DFT results

B2GP-PLYP-D3(BJ)//ωB97X-D3(BJ) gives the gas-phase dissociation Hf(iPr)(OMe)3 → Hf(OMe)3 + iPr (remark: not checked against measurements) a bond dissociation energy at 0 K of 2.98 eV. PBE0-D3(BJ)//ωB97X-D3(BJ) gives the gas-phase dissociation SiCl2(OMe2) → SiCl(OMe2) + Cl (remark: not checked against measurements) a bond dissociation energy at 0 K of 4.36 eV. PBE0-D3(BJ)//ωB97X-D3(BJ) gives the reaction CoCl2Br(g) → CoCl2(g) + Br(g) (remark: not checked against measurements) a bond dissociation energy at 0 K of 1.42 eV. PBE0-D3(BJ)//ωB97X-D3(BJ) predicts that the gas-phase dissociation MoO2Cl2(NMe3) → MoO2Cl2 + NMe3 (remark: not checked against measurements) has a bond dissociation energy at 0 K of 0.86 eV. ωB97M-V//ωB97X-D3(BJ) gives the gas-phase dissociation Zr(NEt2)4 → Zr(NEt2)3 + NEt2 (remark: not checked against measurements) a bond dissociation energy at 0 K of 3.84 eV. B2GP-PLYP-D3(BJ)//ωB97X-D3(BJ) predicts that the gas-phase dissociation Ru(allyl)Cl(CO) → Ru(allyl)(CO) + Cl (remark: not checked against measurements) has a bond dissociation energy at 0 K of 4.12 eV. B2GP-PLYP-D3(BJ)//ωB97X-D3(BJ) predicts that the reaction WHCl4(g) → WHCl3(g) + Cl(g) (remark: not checked against measurements) has a bond dissociation energy at 0 K of 2.99 eV. B2GP-PLYP-D3(BJ)//ωB97X-D3(BJ) gives the gas-phase dissociation c-C4F7 → c-C4F6 + F (parent molecule: heptafluorocyclobutyl radical) (remark: not checked against measurements) a bond dissociation energy at 0 K of 2.18 eV. r²SCAN-D4//ωB97X-D3(BJ) gives the gas-phase dissociation CHBr3 → CBr3 + H (remark: not checked against measurements) a bond dissociation energy at 0 K of 3.72 eV. PBE0-D3(BJ)//ωB97X-D3(BJ) predicts that the gas-phase dissociation SiH2MeCl → SiH2Cl + CH3 (remark: not checked against measurements) has a bond dissociation energy at 0 K of 3.74 eV. CCSD(T)//ωB97X-D3(BJ) predicts that the gas-phase dissociation HfCpMe2 → HfCpMe + CH3 (remark: not checked against measurements) has a bond dissociation energy at 0 K of 3.08 eV. PBE0-D3(BJ)//ωB97X-D3(BJ) predicts that the gas-phase dissociation Si(OH)3(OMe) → Si(OH)2(OMe) + OH (remark: not checked against measurements) has a bond dissociation energy at 0 K of 5.63 eV. ωB97M-V//ωB97X-D3(BJ) gives the gas-phase dissociation Te(vinyl)2 → Te(vinyl) + C2H3 (remark: not checked against measurements) a bond dissociation energy at 0 K of 2.57 eV. PBE0-D3(BJ)//ωB97X-D3(BJ) gives the gas-phase dissociation MoO2(OMe)2 → MoO2(OMe) + OCH3 (remark: not checked against measurements) a bond dissociation energy at 0 K of 4.01 eV. PBE0-D3(BJ)//ωB97X-D3(BJ) gives the gas-phase dissociation ZnCl(OMe) → Zn(OMe) + Cl (remark: not checked against measurements) a bond dissociation energy at 0 K of 4.39 eV. CCSD(T)//ωB97X-D3(BJ) gives the gas-phase dissociation dmap → (CH3)2NCH2CHCH3 + O (parent molecule: 1-dimethylamino-2-propoxyl radical) (remark: not checked against measurements) a bond dissociation energy at 0 K of 3.95 eV. PBE0-D3(BJ)//ωB97X-D3(BJ) gives the gas-phase dissociation CF3COMe → CF3 + CH3CO (parent molecule: 1,1,1-trifluoroacetone) (remark: not checked against measurements) a bond dissociation energy at 0 K of 3.44 eV. PBE0-D3(BJ)//ωB97X-D3(BJ) gives the gas-phase dissociation MgEt(NH2) → Mg(NH2) + C2H5 (remark: not checked against measurements) a bond dissociation energy at 0 K of 2.25 eV. B2GP-PLYP-D3(BJ)//ωB97X-D3(BJ) gives the gas-phase dissociation AuMe3(PMe3) → AuMe2(PMe3) + CH3 (remark: not checked against measurements) a bond dissociation energy at 0 K of 2.44 eV. r²SCAN-D4//ωB97X-D3(BJ) gives the gas-phase dissociation GaMe(tBu) → GaMe + tBu (remark: not checked against measurements) a bond dissociation energy at 0 K of 0.92 eV. PBE0-D3(BJ)//ωB97X-D3(BJ) gives the RuF2 + CO dissociation channel of the isolated RuF2(CO) molecule (remark: not checked against measurements) a bond dissociation energy at 0 K of 1.21 eV. CCSD(T)//ωB97X-D3(BJ) predicts that the gas-phase dissociation SnCl → Sn + Cl (remark: not checked against measurements; an atom's spin-orbit lowering may be too small) has a bond dissociation energy at 0 K of 3.80 eV. B2GP-PLYP-D3(BJ)//ωB97X-D3(BJ) predicts that the gas-phase dissociation Hhfac → CF3C(OH)CHCO + CF3 (parent molecule: hexafluoroacetylacetone (enol)) (remark: not checked against measurements) has a bond dissociation energy at 0 K of 3.64 eV. B2GP-PLYP-D3(BJ)//ωB97X-D3(BJ) predicts that the gas-phase dissociation Mo(cod) → Mo + cod (cod: 1,5-cyclooctadiene) (remark: not checked against measurements) has a bond dissociation energy at 0 K of 2.03 eV.